TiY3O in Pm-3m by r2SCAN (remark: doubtful) -> magnetic moment 0.56 μB/atom